With HSE, we obtain for tetragonal Cd₂HgS₄Zn (P4̄2m) a calculated VBM–CBM gap of 1.8 eV.

Calculations on LaNi4Zn (Cmmm) (on the lattice of LaPd4Zn) with HSE yield a calculated VBM–CBM gap of 0.0 eV.

With GW (G0W0 from r2SCAN), we obtain for orthorhombic ordered Sn₀.₅Si₀.₅O₂ (Cmmm) a calculated VBM–CBM gap of 4.7 eV.

With HSE, we obtain for tetragonal ordered In₀.₅Ga₀.₅Sb (P4̄m2) (applied [110]–[001] shear of +1.8%) a calculated VBM–CBM gap of 0.3 eV. Experimentally, unstrained In0.5Ga0.5Sb (alloy, F-43m) has a band gap of 0.43 eV.

Calculations on rhombohedral In₂Pd₃Sc₂ (R3̄m) with r²SCAN yield a calculated VBM–CBM gap of 0.0 eV.

With HSE, we obtain for Ba2LuO3Br (P4/nmm) a calculated VBM–CBM gap of 4.9 eV.

With r2SCAN+rVV10, we obtain for ScMoCr4 (F-43m) a calculated VBM–CBM gap of 0.0 eV.

With r²SCAN, we obtain for 8H-carborundum (P6₃mc) (+3% uniaxial strain parallel to [0001]) a calculated VBM–CBM gap of 2.0 eV. In experiments on unstrained SiC (8H, P63mc), the band gap is 2.86 eV (indirect, exciton gap).

Calculations on monoclinic Bi₃Fe₂Ni₂SbZr₄ (C2) with r2SCAN+rVV10 yield a calculated VBM–CBM gap of 0.7 eV.

Calculations on trigonal LiSTeY (P3m1) with HSE yield a calculated VBM–CBM gap of 2.5 eV.

Calculations on cubic Cu₇Ni (Fm3̄m) with HSE yield a calculated VBM–CBM gap of 0.0 eV.

Calculations on tetragonal GaTl₂Zr (I4/mmm) with GGA-PBEsol yield a calculated VBM–CBM gap of 0.0 eV.

With HSE, we obtain for cubic Ba₂InO₆Ru (Fm3̄m) (+0.5% equibiaxial strain in (111)) (remark: not the ground state) a calculated VBM–CBM gap of 2.4 eV.

Calculations on tetragonal O₉Pb₃Ti₂Zr (P4mm) with HSE yield a calculated VBM–CBM gap of 3.1 eV.

With TPSS, we obtain for tetragonal Au₃Pt (P4/mmm) a calculated VBM–CBM gap of 0.0 eV.

With HISS, we obtain for CsRbY2O4 (P-6m2) a calculated VBM–CBM gap of 5.2 eV.